[rev-vdW-DF2//r²SCAN+rVV10] bare Mo(110), reaction HfCl4 → HfCl4* (between the inhibitors) at a full inhibitor layer of trimethoxy(propyl)silane (bound by Si(nPr)(OMe)3 → SiC5H13O2* + CH2O* + ½ H2; 2.0 per nm²), less one molecule per cell,, 1.54 nm² cell (remark: not checked against measurements): reaction energy from the separated reactants to the adsorbed products = -2.74 eV
[RPBE//r²SCAN+rVV10] otherwise H-passivated Ge(110) surface, reaction SiH2Cl* → SiH* + HCl(g) (elimination from an adsorbed fragment; the group's Cl leaves with one of its own H atoms) at two bonded surface atoms (Ge-SiH2Cl and Ge-H), 1.36 nm² surface cell (remark: not checked against measurements): E_rxn to fully separated products = 2.19 eV, E_rxn, adsorbed final state, no desorption = 2.10 eV, desorption energy E_des (gaseous product) = 0.09 eV
[RPBE//rev-vdW-DF2] reaction IrCl(CO)3* + Si* → Ir(CO)3* + SiCl* on Si-terminated IrSi(011) (axes b < a < c) (remark: this method puts whole depositions too far uphill): reaction energy E_rxn, non-interacting separate adsorbates = -0.63 eV
[optB88-vdW//rev-vdW-DF2] the reaction Al(CH3)ClF* → AlClF* + CH3* on Al/Rh-terminated RhAl(110) (remark: this method puts whole depositions too far uphill): reaction energy E_rxn, non-interacting separate adsorbates = 0.18 eV